First-principles data

Calculations on AgAuZn3 [Cmcm] with r2SCAN yield an energy of formation of -0.1 eV per atom.
With r2SCAN+rVV10, we obtain for La3AuN [P4/mbm] an energy of formation of -1.0 eV per atom.